According to DFT-HSE06, the H-vacancy pair (H$_\text{i}$–V$_\text{N}$) in β-silicon nitride (charge -1, spin 1/2, on the N site with 3 Si at a mean 1.74 Å, about C1 symmetry, nucleus: N with 3 Si at 1.71 to 1.77 Å, 3.91 Å from the atom with the most spin) (remark: this charge is never the stable one) has a net p spin on the atom (in its PAW sphere) of 0.023 electrons.